| Crystal | Space group | Theory | DOS at the Fermi level [per eV per atom] |
|---|---|---|---|
| Sc5Bi2 | Cmcm | DFT-r2SCAN | 0.85 |
| Hf3MnIr2 | P4/mmm | DFT-r2SCAN | 0.40 |
| Y₁₁Cu₄In₉ | Cmmm | DFT-r2SCAN | 0.62 |
| Ca2AuGa7 | P4mm | DFT-r2SCAN | 0.21 |
| K₃AgTe₄ | Immm | r2SCAN+rVV10 | 0.30 |
| NiSnAs | Pmn2₁ | DFT-r2SCAN | 0.28 |
| ScMg₆Ag | P4/mmm | DFT-r2SCAN | 0.41 |
| Nb₂MoB₂ | P4/mbm | DFT-r2SCAN | 0.26 |
| Ca3Ga2Si | Pnma | DFT-r2SCAN | 0.61 |
| Sc₂CoSn₂ | Ibam | DFT-r2SCAN | 0.48 |
| MgNiRhSn | F4̄3m | DFT-r2SCAN | 0.66 |
| Ca₂MgSi₂ | C2/m | DFT-r2SCAN | 0.21 |
| Y₂Au₇Al₁₂ | P3̄ | DFT-r2SCAN | 0.30 |
| YbCu4Cd | F-43m | DFT-r2SCAN | 0.72 |
| Ca₃CuSn₃ | C2/m | DFT-r2SCAN | 0.26 |
| YPdCuGe₂ | I4̄m2 | DFT-r2SCAN | 0.32 |
| Zr2Ti3In3 | Immm | DFT-r2SCAN | 0.58 |
| Sc3MnSi3 | C2/m | DFT-r2SCAN | 0.56 |
| ErRhB₄ | Pbam | DFT-r2SCAN | 0.22 |
| Sr₂Au₄ZnGa₃ | P4̄m2 | DFT-r2SCAN | 0.49 |
| CaZn₂In | Fm3̄m | DFT-r2SCAN | 0.27 |
| CrIr5 | P-62m | DFT-r2SCAN | 0.85 |
| 6H-Ba₃SmIr₂O₉ | - | DFT-r2SCAN | 0.28 |
| BaRhSn₄ | Cmcm | DFT-r2SCAN | 0.41 |